Computed values

[ωB97M-V//r2SCAN+rVV10] fluorinated monoclinic HfO2(-111), with 18.3 F per nm², reaction Hf* + 4 F* + 4 Si(CH3)3(OCH3)(g) → Hf vacancy + Hf(OCH3)4(g) + 4 SiF(CH3)3(g) at a top Hf atom (originally bonded to already come out onto the surface, 6.3 Å from its site, and has 6 F), in a rebuilt form of the surface, 1.31 nm² cell (remark: r2SCAN+rVV10 missed its lab check on which materials etch; the surface has many rebuilt forms, and lower ones may exist; the surface is metastable, as it has a lower form): overall reaction energy, normalized per atom removed = 2.66 eV